Calculated properties

crystal, space group, case, theory, result
(010)-oriented PtSbAs surface, P2_1/c, 9.4 Å slab, r2SCAN, mean distance to the nearest neighbour 2.521 Å; distance between the film's outermost nuclei 8.008 Å; shortest distance between two atoms 2.421 Å
LaRhGa, P4/nmm, "(100) surface, 4.3 Å film", r2SCAN, mean distance to the nearest neighbour 2.562 Å; distance between the film's outermost nuclei 2.509 Å; shortest distance between two atoms 2.526 Å
(100)-oriented Ta5Ti surface, P2_1/m, 10.7 Å slab, r2SCAN, mean distance to the nearest neighbour 2.726 Å; distance between the film's outermost nuclei 9.258 Å; shortest distance between two atoms 2.573 Å
ZrGeO4, I41/a, "(101) surface, 4.4 Å film", HSE06, mean distance to the nearest neighbour 1.788 Å; distance between the film's outermost nuclei 4.062 Å; shortest distance between two atoms 1.732 Å
NiYMg2, -, "(001)-oriented film, thickness ≈ 12 Å, indices referred to the ordered cell, Cd substituted for the outermost Mg", PBEsol, mean distance to the nearest neighbour 2.697 Å; height between the outermost atoms 11.10 Å; distance from a replaced site to the nearest atom of the rest of the film 2.602 Å
SrCoGe2, R-3m, "(11-20) surface, 8.0 Å film", PBEsol, mean distance to the nearest neighbour 2.549 Å; distance between the film's outermost nuclei 6.386 Å; shortest distance between two atoms 2.323 Å
(11-20)-oriented AuBa2P surface, R3m, 11.4 Å slab, HSE06, mean distance to the nearest neighbour 3.001 Å; distance between the film's outermost nuclei 9.077 Å; shortest distance between two atoms 2.824 Å
NaSnF2Cl, P21/m, "(010) surface, 9.9 Å film", PBEsol, mean distance to the nearest neighbour 2.249 Å; distance between the film's outermost nuclei 8.229 Å; shortest distance between two atoms 2.101 Å
(100)-oriented Cu3NiPt2 surface, C2/m, 3.9 Å slab, r2SCAN, mean distance to the nearest neighbour 2.509 Å; distance between the film's outermost nuclei 2.481 Å; shortest distance between two atoms 2.479 Å
(001)-oriented Ta2ZrC3 surface, I4/mmm, 13.5 Å slab, r2SCAN, mean distance to the nearest neighbour 2.198 Å; distance between the film's outermost nuclei 11.46 Å; shortest distance between two atoms 2.096 Å
(100)-oriented Cu2PtFe surface, I-4m2, 7.4 Å slab, r2SCAN, mean distance to the nearest neighbour 2.560 Å; distance between the film's outermost nuclei 5.658 Å; shortest distance between two atoms 2.536 Å
HgZn4Te5, I-4m2, "(100) surface, 6.5 Å film", HSE06, mean distance to the nearest neighbour 2.641 Å; distance between the film's outermost nuclei 4.949 Å; shortest distance between two atoms 2.607 Å